r2SCAN meta-GGA run on ordered Pd₃In₀.₅Al₀.₅ in P4/mmm finished: elastic constant (C11) = 193 GPa, elastic constant (C12) = 159 GPa, elastic constant (C13) = 158 GPa, elastic constant (C33) = 194 GPa, elastic constant (C44) = 76.0 GPa, elastic constant (C66) = 77.9 GPa
r2SCAN+rVV10 run on Pr₂Co₂I in P6₃/mmc finished: elastic constant (C11) = 99.0 GPa, elastic constant (C12) = 50.2 GPa, elastic constant (C13) = 30.1 GPa, elastic constant (C33) = 107 GPa, elastic constant (C44) = 27.4 GPa
r2SCAN meta-GGA run on Cd₂OSe in Cmc2₁ finished: elastic constant (C11) = 119 GPa, elastic constant (C12) = 50.6 GPa, elastic constant (C13) = 55.8 GPa, elastic constant (C22) = 100 GPa, elastic constant (C23) = 67.0 GPa, elastic constant (C33) = 82.3 GPa
r2SCAN meta-GGA run on MgAu₃Zn₄ in Immm finished: elastic constant (C11) = 122 GPa, elastic constant (C12) = 109 GPa, elastic constant (C13) = 105 GPa, elastic constant (C22) = 150 GPa, elastic constant (C23) = 64.8 GPa, elastic constant (C33) = 141 GPa
r2SCAN meta-GGA run on Nb6VRh in I4/mmm finished: elastic constant (C11) = 247 GPa, elastic constant (C12) = 154 GPa, elastic constant (C13) = 135 GPa, elastic constant (C33) = 305 GPa, elastic constant (C44) = 51.4 GPa, elastic constant (C66) = 84.4 GPa
r2SCAN+U+rVV10 run on Cs₈Ni₃O₈ in C2/m finished: elastic constant (C46) = 0.5 GPa
r2SCAN meta-GGA run on Rh2SiAs in Pmc21 finished: elastic constant (C44) = 103 GPa, elastic constant (C55) = 92.5 GPa, elastic constant (C66) = 99.1 GPa
r2SCAN meta-GGA run on Pt₅Zn₆ in Immm finished: elastic constant (C11) = 268 GPa, elastic constant (C12) = 143 GPa, elastic constant (C13) = 81.1 GPa, elastic constant (C22) = 265 GPa, elastic constant (C23) = 128 GPa, elastic constant (C33) = 243 GPa
r2SCAN meta-GGA run on Y₁₂Cu₆Al in Im3̄ finished: elastic constant (C11) = 95.3 GPa, elastic constant (C12) = 40.1 GPa, elastic constant (C44) = 31.4 GPa
r2SCAN meta-GGA run on Ti₄MoBi in C2/m finished: elastic constant (C46) = -2.2 GPa
r2SCAN meta-GGA run on Sc₃ZrNi₄ in R3̄m finished: elastic constant (C11) = 188 GPa, elastic constant (C12) = 94.1 GPa, elastic constant (C13) = 90.5 GPa, elastic constant (C33) = 187 GPa, elastic constant (C44) = 50.7 GPa, elastic constant (C14) = 2.9 GPa
r2SCAN meta-GGA run on MgPtAu₂O₄ in P2/m finished: elastic constant (C11) = 187 GPa, elastic constant (C12) = 79.7 GPa, elastic constant (C13) = 133 GPa, elastic constant (C22) = 237 GPa, elastic constant (C23) = 123 GPa, elastic constant (C33) = 394 GPa